DFT results

compound, theory, mass per unit volume [g/cm³], energy above the convex hull of competing phases [meV per atom], experimental value
1T-ferrous iodide, r2SCAN+U+rVV10, 5.31, -197, density = 5.32 g/cm³